Calculated properties

## interfacial O_i in Si0.5Ge0.5/Si(111), 1.95×10¹⁴ cm⁻²
DFT-HSE06 results
remark: the alloy is an ordered stand-in
energy relative to the main interface site (as an interstitial, in the interior of Si): 0.30 eV
energy relative to the main interface site (as an interstitial, in the interface): 0.00 eV
energy relative to the main interface site (as an interstitial, in the interior of Si0.5Ge0.5): -0.02 eV